First-principles data

binary-encounter-Bethe (BEB) theory on G0W0 levels//ωB97X-D3(BJ) run on gaseous GaH3(NMe3), name: trihydrido(trimethylamine)gallium (remark: this method missed its lab check) finished: maximum total electron ionization cross section σ_max = 15.4 Å²
binary-encounter-Bethe (BEB) theory on Hartree-Fock orbitals with an ωB97M-V threshold run on gaseous GaMe(hfac), name: (hexafluoroacetylacetonato)(methyl)gallium (remark: this method missed its lab check) finished: maximum total electron ionization cross section σ_max = 20.4 Å²
binary-encounter-Bethe (BEB) theory on G0W0 levels//ωB97X-D3(BJ) run on gaseous YCl3(py), name: trichloro(pyridine)yttrium (remark: not checked against measurements) finished: maximum total electron ionization cross section σ_max = 27.4 Å², peak position of the electron-impact ionization cross section = 71 eV
binary-encounter-Bethe (BEB) theory on Hartree-Fock orbitals with an ωB97M-V threshold run on gaseous Si(SH)4, name: tetrakis(sulfanyl)silane (remark: this method missed its lab check) finished: maximum total electron ionization cross section σ_max = 18.3 Å²
binary-encounter-Bethe (BEB) theory on G0W0 levels//ωB97X-D3(BJ) run on gaseous GaBr3(CO), name: tribromo(carbonyl)gallium (remark: this method missed its lab check) finished: maximum total electron ionization cross section σ_max = 17.8 Å²
binary-encounter-Bethe (BEB) theory on G0W0 levels//ωB97X-D3(BJ) run on gaseous In(SiH3), name: (silyl)indium (remark: this method missed its lab check) finished: maximum total electron ionization cross section σ_max = 10.3 Å²
binary-encounter-Bethe (BEB) theory on G0W0 levels//ωB97X-D3(BJ) run on gaseous ReO2Cl, name: chlorodioxorhenium (remark: not checked against measurements) finished: maximum total electron ionization cross section σ_max = 10.7 Å², peak position of the electron-impact ionization cross section = 83 eV
binary-encounter-Bethe (BEB) theory on G0W0 levels//ωB97X-D3(BJ) run on gaseous MgCl(OtBu), name: (tert-butoxo)chloromagnesium (remark: this method missed its lab check) finished: maximum total electron ionization cross section σ_max = 19.6 Å²
binary-encounter-Bethe (BEB) theory on G0W0 levels//ωB97X-D3(BJ) run on gaseous AlMe(nBu), name: butyl(methyl)aluminium (remark: this method missed its lab check) finished: maximum total electron ionization cross section σ_max = 19.1 Å²
binary-encounter-Bethe (BEB) theory on G0W0 levels//ωB97X-D3(BJ) run on gaseous Pt(CO)2(thf), name: dicarbonyl(tetrahydrofuran)platinum (remark: not checked against measurements) finished: maximum total electron ionization cross section σ_max = 26.2 Å², peak position of the electron-impact ionization cross section = 80 eV
binary-encounter-Bethe (BEB) theory on G0W0 levels//ωB97X-D3(BJ) run on gaseous GaMe2(CF3), name: dimethyl(trifluoromethyl)gallium (remark: this method missed its lab check) finished: maximum total electron ionization cross section σ_max = 14.2 Å²
binary-encounter-Bethe (BEB) theory on G0W0 levels//ωB97X-D3(BJ) run on gaseous In(OSiH3), name: (siloxo)indium (remark: this method missed its lab check) finished: maximum total electron ionization cross section σ_max = 10.6 Å²
binary-encounter-Bethe (BEB) theory on G0W0 levels//ωB97X-D3(BJ) run on gaseous FeCl2(CO)2, name: dicarbonyldichloroiron (remark: not checked against measurements) finished: maximum total electron ionization cross section σ_max = 15.8 Å², peak position of the electron-impact ionization cross section = 84 eV
binary-encounter-Bethe (BEB) theory on G0W0 levels//ωB97X-D3(BJ) run on gaseous InMe(vinyl), name: methyl(vinyl)indium (remark: this method missed its lab check) finished: maximum total electron ionization cross section σ_max = 13.6 Å²
binary-encounter-Bethe (BEB) theory on G0W0 levels//ωB97X-D3(BJ) run on gaseous BHMeCl, name: chloro(methyl)borane (remark: this method missed its lab check) finished: maximum total electron ionization cross section σ_max = 8.80 Å²
binary-encounter-Bethe (BEB) theory on G0W0 levels//ωB97X-D3(BJ) run on gaseous B(SH)3, name: tris(sulfanyl)borane (remark: this method missed its lab check) finished: maximum total electron ionization cross section σ_max = 14.4 Å²
binary-encounter-Bethe (BEB) theory on Hartree-Fock orbitals with an ωB97M-V threshold run on gaseous AsMe2(OiPr), name: isopropoxydimethylarsine (remark: this method missed its lab check) finished: maximum total electron ionization cross section σ_max = 18.8 Å²
binary-encounter-Bethe (BEB) theory on G0W0 levels//ωB97X-D3(BJ) run on gaseous AsH2(hmds), name: (bis(trimethylsilyl)amino)arsine (remark: this method missed its lab check) finished: maximum total electron ionization cross section σ_max = 33.5 Å²
binary-encounter-Bethe (BEB) theory on G0W0 levels//ωB97X-D3(BJ) run on gaseous NMe2, name: dimethylaminyl radical (remark: this method missed its lab check) finished: maximum total electron ionization cross section σ_max = 8.24 Å²
binary-encounter-Bethe (BEB) theory on G0W0 levels//ωB97X-D3(BJ) run on gaseous CO, name: carbon monoxide (remark: this method missed its lab check) finished: maximum total electron ionization cross section σ_max = 2.76 Å²
binary-encounter-Bethe (BEB) theory on Hartree-Fock orbitals with an ωB97M-V threshold run on gaseous ZnMe(NCO), name: (isocyanato)(methyl)zinc (remark: this method missed its lab check) finished: maximum total electron ionization cross section σ_max = 9.83 Å²
binary-encounter-Bethe (BEB) theory on G0W0 levels//ωB97X-D3(BJ) run on gaseous InH2(NHMe), name: dihydrido(methylamido)indium (remark: this method missed its lab check) finished: maximum total electron ionization cross section σ_max = 11.2 Å²
binary-encounter-Bethe (BEB) theory on Hartree-Fock orbitals with an ωB97M-V threshold run on gaseous TeMe(CF3), name: methyl(trifluoromethyl)tellurium (remark: this method missed its lab check) finished: maximum total electron ionization cross section σ_max = 11.3 Å²
binary-encounter-Bethe (BEB) theory on G0W0 levels//ωB97X-D3(BJ) run on gaseous Ru(EtCp), name: (ethylcyclopentadienyl)ruthenium (remark: not checked against measurements) finished: maximum total electron ionization cross section σ_max = 27.9 Å², peak position of the electron-impact ionization cross section = 68 eV
binary-encounter-Bethe (BEB) theory on G0W0 levels//ωB97X-D3(BJ) run on gaseous Si(SiCl3)Cl, name: chloro(trichlorosilyl)silicon (remark: this method missed its lab check) finished: maximum total electron ionization cross section σ_max = 20.0 Å²
binary-encounter-Bethe (BEB) theory on Hartree-Fock orbitals with an ωB97M-V threshold run on gaseous Zn(OAc)2, name: bis(acetato)zinc (remark: this method missed its lab check) finished: maximum total electron ionization cross section σ_max = 15.8 Å²
binary-encounter-Bethe (BEB) theory on G0W0 levels//ωB97X-D3(BJ) run on gaseous SF2Br, name: bromodifluorosulfur (remark: this method missed its lab check) finished: maximum total electron ionization cross section σ_max = 9.28 Å²
binary-encounter-Bethe (BEB) theory on Hartree-Fock orbitals with an ωB97M-V threshold run on gaseous Al(nBu)Cl2, name: butyldichloroaluminium (remark: this method missed its lab check) finished: maximum total electron ionization cross section σ_max = 18.9 Å²
binary-encounter-Bethe (BEB) theory on Hartree-Fock orbitals with an ωB97M-V threshold run on gaseous Se(NCO)2, name: bis(isocyanato)selenium (remark: this method missed its lab check) finished: maximum total electron ionization cross section σ_max = 11.2 Å²
binary-encounter-Bethe (BEB) theory on G0W0 levels//ωB97X-D3(BJ) run on gaseous GeMe3(dmae), name: (2-dimethylaminoethoxy)trimethylgermane (remark: this method missed its lab check) finished: maximum total electron ionization cross section σ_max = 29.4 Å²
binary-encounter-Bethe (BEB) theory on Hartree-Fock orbitals with an ωB97M-V threshold run on gaseous InMeF2, name: difluoro(methyl)indium (remark: this method missed its lab check) finished: maximum total electron ionization cross section σ_max = 8.08 Å²
binary-encounter-Bethe (BEB) theory on G0W0 levels//ωB97X-D3(BJ) run on gaseous HfCl(NH3), name: amminechlorohafnium (remark: not checked against measurements) finished: maximum total electron ionization cross section σ_max = 14.7 Å², peak position of the electron-impact ionization cross section = 54 eV